Simulation summary

Within PET-OMat-S (machine-learned potential), GePt₂SiTi₂ (space group No. 160) is found to have an E_form of -0.9 eV atom⁻¹. Cu₂IrMg (space group No. 123) was studied in r2SCAN, where its E_form equals -0.1 eV atom⁻¹. PS₃Sb₂Sc₆ (space group No. 12) was studied in r2SCAN, where its E_form equals -1.7 eV atom⁻¹. Al₄CdO₈Zn (space group No. 160) was studied in r2SCAN+rVV10, where its E_form equals -2.7 eV atom⁻¹. InO₃Sc (space group No. 161) was studied in r2SCAN, where its E_form equals -2.8 eV atom⁻¹. Within SevenNet-0 (machine-learned potential), Mg₃N₂ (magnesium nitride) (space group No. 167) is found to have an E_form of -0.7 eV atom⁻¹. Measurements on Mg3N2 (cubic, Ia-3) find a formation enthalpy of -461 kJ/mol. CaCo₂SiSn (space group No. 107) was studied in r2SCAN, where its E_form equals -0.3 eV atom⁻¹. Within MACE-MPA-0 (machine-learned potential), AsBr₅ClCs₂Na (space group No. 107) is found to have an E_form of -1.4 eV atom⁻¹. Within r2SCAN, Cd₂MgS₃ (space group No. 186) is found to have an E_form of -1.1 eV atom⁻¹. H₂K₂SSe (space group No. 6) was studied in optB88-vdW, where its E_form equals -0.9 eV atom⁻¹. Within AM05, ordered AuGa₀.₂₅Al₀.₇₅ (space group No. 123) (remark: doubtful: it includes the strain energy of another functional's geometry) is found to have an E_form of -0.2 eV atom⁻¹. Within optB88-vdW, Pt₆Si₄Ti (space group No. 187) is found to have an E_form of -0.6 eV atom⁻¹. SbSiTa (space group No. 129) was studied in r2SCAN+SOC, where its E_form equals -0.3 eV atom⁻¹. Within r2SCAN, Cu₂Ta (space group No. 139) is found to have an E_form of 0.1 eV atom⁻¹. ScAl2Si (space group I-4m2) was studied in MACE-MPA-0 (machine-learned potential), where its E_form equals -0.4 eV atom⁻¹. Within r2SCAN, CdF₆Hf (space group No. 225) is found to have an E_form of -3.5 eV atom⁻¹. Se₃Ti₂ (space group No. 167) was studied in r2SCAN, where its E_form equals -1.3 eV atom⁻¹. Within SevenNet-0 (machine-learned potential), AuCs₂I (space group No. 166) is found to have an E_form of -1.0 eV atom⁻¹. Br₂Cl₄K₂Mn (space group No. 139) was studied in BLYP, where its E_form equals -1.7 eV atom⁻¹. Au2Al (space group I4/mcm) was studied in SCAN (remark: doubtful: it includes the strain energy of another functional's geometry), where its E_form equals -0.4 eV atom⁻¹. Measurements on Au2Al (γ) find a formation enthalpy of -0.3617 eV/atom. Within MS2, Br₂ClRb₃ (space group No. 164) (remark: doubtful: it includes the strain energy of another functional's geometry) is found to have an E_form of -2.0 eV atom⁻¹. Within PET-MAD-S 1.6 (machine-learned potential), KCa2InI6 (space group R3) is found to have an E_form of -1.7 eV atom⁻¹. GeInTe (space group No. 166) was studied in rVV10, where its E_form equals -0.2 eV atom⁻¹. Within r2SCAN+rVV10, MgNiS₂ (space group No. 115) is found to have an E_form of -0.8 eV atom⁻¹. At₂BaH₂MgO₂ (space group No. 8) was studied in r2SCAN, where its E_form equals -1.8 eV atom⁻¹. Within PET-MAD-S 1.6 (machine-learned potential), Na2AcYS4 (space group P2/m) is found to have an E_form of -2.1 eV atom⁻¹. Within HSE06, CsHSe (space group No. 6) (remark: doubtful: it includes the strain energy of another functional's geometry) is found to have an E_form of -0.8 eV atom⁻¹. As measured, CsHSe (Pm-3m) has a formation enthalpy of -36.7 kcal/mol, or -0.53 eV/atom (298 K). Within MACE-MPA-0+D3(BJ) (machine-learned potential), AlGaNP (space group No. 156) is found to have an E_form of -0.5 eV atom⁻¹. Within PET-MAD-S 1.6 (machine-learned potential), γ-CuI (space group F-43m) is found to have an E_form of -0.3 eV atom⁻¹. In the lab, CuI (F-43m) shows a formation enthalpy of -67.8 kJ/mol (298.15 K). Within WC, AgPd₄Sr (space group No. 216) (remark: doubtful: it includes the strain energy of another functional's geometry) is found to have an E_form of -0.3 eV atom⁻¹. AlPtSn (space group No. 216) was studied in TPSS, where its E_form equals -0.6 eV atom⁻¹. AlCu₄Ta (space group No. 216) was studied in SevenNet-l3i5 (machine-learned potential), where its E_form equals -0.1 eV atom⁻¹.